Within r²SCAN+rVV10 with HSE06 band edges, Pt on the Cd site in wurtzite cadmium(II) selenide (remark: spin-orbit coupling matters here, and is left out; less sure for a partly filled d or f shell) is found to have an ε(+/0) − Ev of 0.63 eV, a donor ionization energy (+/0) of 0.95 eV, an acceptor ionization energy (0/-) of 1.44 eV and an Ec − ε(0/-) of 0.15 eV.
Within LC-ωPBE-D3(BJ)/SMD//B3LYP-D4, the combined attack of H₃PO₄(aq) and H₃O⁺(aq) that cleaves the Si–N bond in silicon nitride modeled as the cluster Si(OH)₃-NHSiH₃ (3 extra explicit H2O, [preassociated etchant] = 1 M, associative mechanism) (remark: this method missed its lab check) is found to have a ΔG of the reactant complex vs. separated reactants (25 °C) of 14.7 kJ/mol, a G(TS1) − G(separated reactants) for Si–O formation at 25 °C of 40.2 kJ/mol, a relative Gibbs energy of the intermediate adduct (25 °C, separated reactants taken as zero) of 1.1 kJ/mol, a ΔG‡(TS2) with respect to the separated reactants for Si–N bond scission at 25 °C of 20.0 kJ/mol and a G(product complex) − G(separated reactants) at 25 °C of -44.9 kJ/mol.
An F atom (in C5HF6O2; bonded to C; one of 6 alike) of reacted hexafluoroacetylacetone (enol) (split into C5HF6O2 (on Ti) and H (on O)) on bare rutile TiO2(110) (coverage 0.87 per nm²) was studied in PBEsol ΔSCF on r²SCAN+rVV10 geometries (remark: its lab check passed, but had no case like this; other products may be lower), where its EB(F 1s) (adsorbate-free surface E_vac = 0, calibrated to one experimental line) equals 693.57 eV.
Within harmonic transition-state theory on optB88-vdW//rev-vdW-DF2, the reaction Rh(C2H4)2(acac)* → Rh(C2H4)(acac)* + C2H4* on Rh(111) precovered with 23.5 B per nm² (1.57 nm² cell, acac: acetylacetonate) (remark: the same calculation in rev-vdW-DF2 missed its lab check on clean surfaces' barriers; the layer has a lower arrangement that the search missed; the surface itself rearranges; the search may have missed a lower arrangement of the layer; may be too fast, as any rise to the separated fragments isn't counted) is found to have a log10 of the fraction of gas-phase collisions with the surface that lead to reaction at 300 °C of 0.0.